First-principles data

According to HSE06+D3, SO2 (Aea2) (at 1 GPa) has a lowest q = 0 optical phonon frequency ν_opt (minus sign if imaginary) of 57.83 cm^-1. At the HSE06+D3(BJ) level, C2I4S2 (P21/c) shows a lowest q = 0 optical phonon frequency ν_opt (minus sign if imaginary) of 12.57 cm^-1. At the r2SCAN+D3(BJ)-ATM level, tetragonal Rb2NaZrOF5 (I4mm) shows a lowest q = 0 optical phonon frequency ν_opt (minus sign if imaginary) of 38.23 cm^-1, a mean high-frequency relative permittivity of 2.254, a static refractive index n(0) averaged over directions of 1.501 and a n_e − n_o of 0.044. At the PET-MAD-S 1.6+D3(BJ) (machine-learned potential) level, trigonal IrTeCl (P3m1) shows a lowest q = 0 optical phonon frequency ν_opt (minus sign if imaginary) of 160.5 cm^-1, a κ_l,avg (300 K) of 14.21 W/m-K, a lattice thermal conductivity κ_⊥ (normal to c) at 300 K of 20.56 W/m-K, a lattice thermal conductivity in the c direction at 300 K of 1.526 W/m-K and a κ_l,avg (300 K, no isotope scattering) of 14.45 W/m-K. At the EAM (force field) level, orthorhombic WPd2 (Immm) (+3% biaxial strain in the (001) plane) shows a lowest q = 0 optical phonon frequency ν_opt (minus sign if imaginary) of 68.57 cm^-1. At the PET-OMAD-S (machine-learned potential) level, ScSbSe3 (P21/m) shows a lowest q = 0 optical phonon frequency ν_opt (minus sign if imaginary) of 44.31 cm^-1. According to MACE-MPA-0 (machine-learned potential), tetragonal Co4PtAl5 (P4/mmm) (+3.38% shear strain between [110] and [001]) has a lowest q = 0 optical phonon frequency ν_opt (minus sign if imaginary) of 65.99 cm^-1. According to HSE, Zr2Zn3In (Pmm2) has a lowest q = 0 optical phonon frequency ν_opt (minus sign if imaginary) of 70.02 cm^-1. At the HSEsol level, cubic ScAgCd2 (Fm-3m) (-0.8% biaxial strain in the (111) plane) shows a lowest q = 0 optical phonon frequency ν_opt (minus sign if imaginary) of 109.0 cm^-1. At the DFT-LDA level, alpha-SnS (Pnma) (-1.5% biaxial strain in the (001) plane) shows a lowest q = 0 optical phonon frequency ν_opt (minus sign if imaginary) of 46.90 cm^-1. According to PET-OMAD-S (machine-learned potential), CdZn2SeTe2 (P2) (+2.4% uniaxial strain along [010]) has a lowest q = 0 optical phonon frequency ν_opt (minus sign if imaginary) of 26.47 cm^-1. According to PET-OMAD-S (machine-learned potential), Pb2AsI (R-3m) has a lowest q = 0 optical phonon frequency ν_opt (minus sign if imaginary) of 45.98 cm^-1. At the r²SCAN level, tetragonal ordered Mg0.6Zn0.4Te (I-4m2) shows a lowest q = 0 optical phonon frequency ν_opt (minus sign if imaginary) of 35.28 cm^-1. According to GGA-PBEsol, orthorhombic Al4NP2As (Pmm2) (+1% uniaxial strain along [001], other dimensions held) has a lowest q = 0 optical phonon frequency ν_opt (minus sign if imaginary) of 89.40 cm^-1. At the PET-OMat-S (machine-learned potential) level, hexagonal TaNiP (P6_3/mmc) shows a lowest q = 0 optical phonon frequency ν_opt (minus sign if imaginary) of 89.59 cm^-1. At the GGA-PBEsol level, hexagonal RuCu3 (P-6m2) shows a lowest q = 0 optical phonon frequency ν_opt (minus sign if imaginary) of 84.31 cm^-1, a ρ_ph(300 K) in the ab plane of 15.20 micro-ohm cm, a phonon contribution to the c-axis resistivity at 300 K of 21.05 micro-ohm cm, a λ_ep of 0.836 and an electronic MFP λ_e (T = 300 K) of 5.575 nm.